Simulation summary

Task: estimate the DFT (PBEsol) result for rhombohedral Cd5S4Te (R3m) (+1.5% [0001] uniaxial strain).
Answer: energy relative to the unstrained structure 1.070 meV atom⁻¹ and uniaxial tensile stress (negative in compression) 0.970 GPa

Task: estimate the DFT (PBEsol) result for AlH3 (Pnnm) (+2% uniaxial strain along [100], other dimensions held).
Answer: energy relative to the unstrained structure 0.864 meV atom⁻¹ and uniaxial tensile stress (negative in compression) 1.735 GPa

Task: estimate the CHGNet 0.3.0+D3(BJ) (machine-learned potential) result for hexagonal cadmium sulfide (biaxially strained by +2% in the (0001) plane).
Answer: energy relative to the unstrained structure 4.935 meV atom⁻¹ and ⟨σ∥⟩ (tension positive) 1.211 GPa

Q: What does r²SCAN+D3(BJ)-ATM give for Sc2GaAlO6 (Cm) (-2% uniaxial strain along [010])?
A: The energy relative to the unstrained structure is 4.277 meV atom⁻¹ and the uniaxial tensile stress (negative in compression) is -6.369 GPa.

Task: estimate the DFT (PBE) result for Au2ClBr (I41md) (-2.4% biaxial strain in the (001) plane).
Answer: energy relative to the unstrained structure 1.952 meV atom⁻¹ and ⟨σ∥⟩ (tension positive) -0.392 GPa

Q: What does PET-MAD-S 1.6+D3(BJ) (machine-learned potential) give for cinnabar-type HgSe (P3221) (+2.25% biaxial strain in the (0001) plane)?
A: The energy relative to the unstrained structure is 2.693 meV atom⁻¹ and the ⟨σ∥⟩ (tension positive) is 0.676 GPa.

Task: estimate the DFT-LDA result for Pb4SnS3Te2 (I4mm) (+3% biaxial strain in the (001) plane, other dimensions held).
Answer: energy relative to the unstrained structure 20.07 meV atom⁻¹ and ⟨σ∥⟩ (tension positive) 3.621 GPa

Q: What does SevenNet-l3i5 (machine-learned potential) give for monoclinic Pb5S4Se (C2/m) (biaxially strained by +1.5% in the (001) plane)?
A: The energy relative to the unstrained structure is 3.337 meV atom⁻¹ and the ⟨σ∥⟩ (tension positive) is 1.271 GPa.

Task: estimate the DFT (PBEsol) result for an atomically thin sheet of H2ZnO2 (biaxial strain ε∥ = +0.5%).
Answer: energy relative to the unstrained structure 0.151 meV atom⁻¹ and average in-plane stress (tensile positive) 0.449 N/m

Task: estimate the PET-MAD-S 1.6 (machine-learned potential) result for NaBiS2 (I41/amd) (+2% biaxial strain in the (001) plane, other dimensions held).
Answer: energy relative to the unstrained structure 8.789 meV atom⁻¹ and ⟨σ∥⟩ (tension positive) 2.840 GPa

Task: estimate the DFT-LDA result for trigonal magnesium antimonide (+1.6% [0001] uniaxial strain).
Answer: energy relative to the unstrained structure 1.492 meV atom⁻¹ and uniaxial tensile stress (negative in compression) 1.217 GPa

Task: estimate the GFN1-xTB (tight binding) result for monoclinic Co3Ni2Si10 (C2/m) ([100], [010] shear strain component = +2.25%).
Answer: energy relative to the unstrained structure 0.307 meV atom⁻¹ and tangential stress 0.419 GPa

Q: What does rVV10 give for Ge2Sb4SeTe7 (Cm) (-2.4% uniaxial strain along [010])?
A: The energy relative to the unstrained structure is 3.082 meV atom⁻¹ and the uniaxial tensile stress (negative in compression) is -1.289 GPa.

Task: estimate the DFT-LDA result for orthorhombic antimony telluride (Pnma) (under biaxial strain of +3% in the (100) plane, other dimensions fixed).
Answer: energy relative to the unstrained structure 14.38 meV atom⁻¹ and ⟨σ∥⟩ (tension positive) 2.181 GPa

Q: What does DFT (PBE) give for Cs2Zn2Cl3Br3 (P-6m2) (+1.2% biaxial strain in the (10-10) plane)?
A: The energy relative to the unstrained structure is 0.684 meV atom⁻¹ and the ⟨σ∥⟩ (tension positive) is 0.377 GPa.

Q: What does r2SCAN meta-GGA give for monoclinic Nb4AlN5 (C2/m) (biaxially strained by -3% in the (100) plane) (remark: doubtful)?
A: The energy relative to the unstrained structure is 15.13 meV atom⁻¹.